{"formula": "amorphous In-Ga-Zn-O (In:Ga:Zn = 2:1:3)", "case": "O atom (bonded to 3 In and 1 Ga at 1.87 to 2.23 Å), pristine structure from quench run 3", "xc": "r2SCAN with semicore states", "remark": "such values missed their lab check; a learned potential made the glass", "¹⁷O C_Q [MHz]": 3.54}
{"formula": "GaN (gallium nitride)", "case": "pair made of substitutional As on the N site and interstitial N, spin-polarized, total moment 0 μB at charge state +3 and 1 μB at charge state +2", "xc": "DD-r2SCAN", "remark": "it has rearranged away from the named sites; one charge is never the lowest (negative U); such values missed their lab check", "E_rel (q = +3, from the q = +2 geometry) [eV]": 1.64}
{"formula": "parallel heterobilayer of MgBr2 on ZrSe2 with AbC BcA stacking", "case": "anion positions in capital letters, lowest plane first, strained to remove the lattice mismatch", "xc": "DFT (LDA)", "remark": "not checked against measurements", "E − E(AbC AbC) [meV per unit cell]": 15.99, "vertical separation between the closest atomic planes of neighboring layers [Å]": 3.131, "potential step (top vacuum minus bottom vacuum) [mV]": 91.9, "rigid-layer shear (C) mode frequency [cm-1]": 11.8, "ω_LBM (rigid layers) [cm-1]": 31.5}
{"formula": "α-Ga2O3 (R-3c) with W on 1.56% of the Ga sites (6.5×10²⁰ cm⁻³)", "case": "periodic array of neutral dopants, at the undoped r2SCAN lattice, no spin-orbit coupling", "xc": "DFT (r2SCAN)", "remark": "not checked against measurements; the conduction band edge is ill-defined", "energy shift upon doping of the lowest majority-spin level of the split conduction band minimum [eV]": 0.018, "spectral weight of the lowest CBM-derived majority-spin level [%]": 77, "doping-induced conduction band edge shift ΔE_c for the second split level from the bottom (majority spin) [eV]": 0.070, "second-lowest split CB-edge level spectral weight, majority spin [%]": 22}